First-principles data

## interstitial molecular O2 in amorphous indium zinc oxide (In:Zn = 2:1), charge 0, as a triplet O2 molecule, with O bonded to Zn at 2.33 Å, and O bonded to Zn at 2.35 Å
r2SCAN results
remark: a learned potential made the glass
O-O bond length: 1.222 Å
highest harmonic wavenumber of the defect's atoms, with the host held: 1438 cm-1
mean Bader charge of that O: -0.11 e

## freestanding ZrO2 membrane with (001) faces and 6 cation layers, derived from the centrosymmetric Pbcn polymorph, hkl in the 5.0 × 5.6 × 5.2 Å cell setting, 1 H2O/28 Å² adsorbed on each face
HSE06 on r²SCAN+rVV10 geometries results
remark: this method missed its lab check; the Pbcn crystal isn't quite a minimum; it may have no barrier to the lower form; sensitive to the arrangement of H; only metastable; the k-mesh can miss a band edge
ionisation energy (from the bulk band edge, mean of both faces): 7.42 eV

## monoclinic HfO2 (P21/c), interstitial Cu, net spin 0 μB at charge +3 and 1 μB at charge +2
r2SCAN results
mass-weighted displacement ΔQ between the charge states (+3/+2): 1.85 amu^½ Å
largest displacement of an atom between the charge states (+3/+2): 0.09 Å

## InGaZnO4 in a low-density amorphous state at 5.24 g/cm³, Ga atom (bonded to 4 O; 2.91 Å from the defect) at an O vacancy holding one H (charge -1; as H on metal; the missing O was bonded to 2 Ga and 1 Zn; nearest metals Zn at 1.5 Å, Ga at 1.7 Å, Ga at 2.1 Å, In at 3.3 Å and In at 3.8 Å)
r2SCAN results
remark: not checked against measurements; a learned potential made the glass; metals trap two of the electrons, and in HSE06 such forms are almost never as stable as charge +1; without the cell's charged background, about 0.2 eV higher per unit of positive charge; with the core hole its sign may differ
initial-state Ga 1s binding-energy shift (relative to its element's mean in the defect-free film): -0.04 eV
initial-state Ga 1s binding-energy shift (relative to the same atom without the defect): -0.07 eV

## c-indium(III) oxide, Pt-on-In substitution (Pt_In), S6 site of the In sublattice, net charge +1
HSE06 results
on-site force constant of Pt (softest direction): 35.6 eV/Å²
on-site force constant of Pt (intermediate direction): 45.4 eV/Å²
on-site force constant of Pt (stiffest direction): 45.4 eV/Å²

## gas-phase dissociative electron attachment e⁻ + Ir(allyl)(CO) → Ir(CO)⁻ + allyl
ωB97M-V//ωB97X-D3(BJ) results
remark: not checked against measurements; unsure, as CCSD(T) disagrees
thermochemical threshold energy at 0 K: 1.99 eV

## amorphous In-Ga-Zn-O (In:Ga:Zn = 2:1:2), sample 1, generated by quenching, no defect introduced
HSE06 ΔSCF on r²SCAN geometries results
remark: such values missed their lab check; a learned potential made the glass
change in the mean binding-energy difference O 1s less In 3d (relative to crystalline In2O3): 0.09 eV
change in the mean binding-energy difference O 1s less Ga 2p (relative to crystalline β-Ga2O3): -0.32 eV
change in the mean binding-energy difference O 1s less Zn 2p (relative to crystalline ZnO): -0.42 eV

## clean (100) surface of MgO following HCl adsorption to a coverage of 11.4 molecules/nm², 1.41 nm² supercell
rev-vdW-DF2//r²SCAN+rVV10 results
remark: a rebuilt layer, which a real surface needn't reach
shift of the vacuum level from the unmodified surface (against the potential deep in the slab): 2.79 eV

## bilayer of H-WSTe (S-W-Te from the bottom) on WSe2 with its upper layer shifted 5/6 of the cell's long diagonal from AbA AbA stacking, sites lettered from the bottom, anions in capitals, strained to a common lattice, AbA BcB is at 1/3
r²SCAN+rVV10 results
remark: not checked against measurements
energy relative to AbA BcB stacking: 51.33 meV per unit cell
interlayer spacing between the facing atomic planes: 3.519 Å
electrostatic potential step (vacuum above minus below): 1421.7 mV

## (0001) surface of β-Si3N4 covered by 6.0 NH2 and 6.0 NH per nm², reaction N-H* + WCl5 → N-WCl4* + HCl (first ligand exchange), 1.50 nm² supercell
r²SCAN+rVV10 results
remark: this method missed its lab check on barriers; a lower path may exist; includes a rearrangement after desorption
overall barrier (largest rise from any state to a later one, desorption included): 0.53 eV

## gaseous InMe2(SMe), name: (methanethiolato)dimethylindium
ωB97X-D3(BJ) results
zero-point energy: 3.004 eV

## pristine Cu(111) slab, band of the symmetric C-H stretch of CH3 bonded to C (one mode per cell) at the reacting site after the step EtSH → SEt* + H* (EtSH dissociates at a bond to H), 0.9 nm² surface cell
PBEsol results
remark: not checked against measurements; the product may have lower forms
infrared intensity (per cell, field normal to the surface): 0.7 km/mol

## alpha-quartz silicon dioxide (P3_221, no. 154), vacant Si site neighboring a F-on-O substitution (Vac_Si–F_O), energetically preferred configuration in each charge state
DD-r²SCAN results
remark: not checked against measurements
relaxation volume (charge +1, Fermi level at the valence band top): -7.7 Å³
relaxation volume (charge +1, Fermi level at the conduction band bottom): 13.0 Å³
slope of the formation energy with tensile biaxial strain in the (001) plane (charge +1, Fermi level at the valence band top): 60 meV/%
slope of the formation energy with tensile strain under uniaxial stress along [100] (charge +1, Fermi level at the valence band top, minimum over orientations): -63 meV/%
slope of the formation energy with tensile strain under uniaxial stress along [100] (charge +1, Fermi level at the valence band top, maximum over orientations): 123 meV/%

## amorphous In-Ga oxide (In:Ga = 1:1), O atom (bonded to 1 In and 2 Ga; 3.85 Å from the defect) at an O vacancy (charge +2; the missing O was bonded to 1 In and 3 Ga; nearest metals In at 2.0 Å, Ga at 2.3 Å, Ga at 2.5 Å, Ga at 2.6 Å and Ga at 2.9 Å)
r2SCAN results
remark: not checked against measurements; a learned potential made the glass; without the cell's charged background, about 0.2 eV higher per unit of positive charge; with the core hole its sign may differ
initial-state O 1s binding-energy shift (relative to its element's mean in the defect-free film): -0.20 eV
initial-state O 1s binding-energy shift (relative to the same atom without the defect): -0.15 eV

## K + Bi system (two neutral atoms in free space), lowest-lying state found, central collision (b = 0), energy in the centre-of-mass frame
scalar-relativistic CCSD(T) results
remark: not checked against measurements
distance of closest approach (at 300 eV): 0.901 Å
distance of closest approach (at 1000 eV): 0.645 Å
distance of closest approach (at 3000 eV): 0.4509 Å

## gas-phase ion-pair formation e⁻ + AlMe2(O2CH) → AlMe2⁺ + O2CH⁻ + e⁻
ωB97M-V//ωB97X-D3(BJ) results
remark: not checked against measurements
thermochemical threshold energy at 0 K: 8.65 eV

## the reaction Ti(NH2)I* → Ti(NH2)* + I* on N/Ti-terminated TiN(100)
optB88-vdW//rev-vdW-DF2 results
remark: the same calculation in rev-vdW-DF2 missed its lab check; the top lies below the separated reactants or products
activation barrier from the adsorbed reactant: 1.28 eV

## (10-10) facet of LaCl3, reaction La* + PMe3(g) → La(PMe3)* at a top La atom (originally bonded to 8 Cl), 1.96 nm² supercell
r²SCAN+rVV10 results
remark: not checked against measurements
reaction energy of the ligand's uptake: -1.30 eV

## HfO2, polar orthorhombic Pca21 structure, O sublattice 1.56% vacant with no charge compensation, Hf32O63 supercell, -2% biaxial strain in the (111) film plane, monodomain, long axis in direction 1 and fluorite-referenced polarization in direction 3
PBEsol results
remark: not checked against measurements
elastic constant C11: 435 GPa
elastic constant C22: 407 GPa
elastic constant C33: 376 GPa
elastic constant C23: 139 GPa
elastic constant C13: 141 GPa
elastic constant C12: 185 GPa

## excess oxygen atom in a-TiN, one simulation cell, energetically preferred site, four Ti atoms at 1.95, 1.99, 2.02 and 2.05 Å, ZPE neglected
RPBE on rescaled r²SCAN geometries results
remark: not checked against measurements; a learned potential made the glass
solution energy at the most stable site (per atom, from triplet O2 gas): -3.97 eV

## Ni + Pb system (two neutral atoms in free space), lowest-energy electronic solution found, vs. two non-interacting atoms
scalar-relativistic r²SCAN results
remark: not checked against measurements; lacks spin-orbit coupling, which matters here
interaction energy (1.6 Å apart): 10.80 eV
interaction energy (1.8 Å apart): 2.400 eV
interaction energy (2 Å apart): -0.898 eV
interaction energy (2.2 Å apart): -2.047 eV

## interstitial oxygen in amorphous indium gallium oxide (In:Ga = 3:1), at a site where it rests at charge 0 as a peroxide ion, with O bonded to In at 2.12 Å, In at 2.13 Å, In at 2.63 Å, and O bonded to In at 2.16 Å, In at 2.41 Å, In at 2.54 Å
HISS results
remark: a learned potential made the glass; not checked against measurements, and a related check on crystals missed; a single hole may be bound too weakly; one site in one model
transition level below conduction band (0/-1): 0.49 eV
transition level below conduction band (-1/-2): 1.36 eV
transition level above valence band (0/-1): 2.65 eV
transition level above valence band (-1/-2): 1.79 eV

## gas-phase oxidative addition of Si2H6 to Ir(CH2CHCH2)(CO)3 to form Ir(CH2CHCH2)(SiH3)2(CO)3
ωB97X-D3(BJ) results
reaction entropy at 298 K and 1 bar: -155.5 J/(mol K)
zero-point contribution to the reaction enthalpy: 8.1 kJ/mol

## bare Pnma-NiSi(010) (shortest cell edge along b), surface Si atom (bonded to 4 Ni and Si, and to S of the adsorbate; 0.1 Å above the adsorbate-free surface's top heavy atom) beside reacted SOCl2 (split into OS (on Ni and Si) and 2 × Cl (on Si)), adsorbed at an areal density of 0.89/nm²
RPBE ΔSCF on r²SCAN+rVV10 geometries results
remark: its lab check passed, but had no case like this; the thin slab distorts; the surface is metastable, as it has a lower form; other products may be lower
core-level Si 2p3/2 binding energy (from the Fermi level, calibrated to one measured line): 99.52 eV
core-level Si 2p3/2 binding-energy shift (relative to the substrate's own line): -0.15 eV